DFT results

- RbBe₂(BO₃)F₂ (R32): the Bethe-Salpeter equation for an X-ray absorption spectrum (on r2SCAN's bands) cross-section at the first peak of the Be K edge by the Bethe-Salpeter equation 11.7 Mb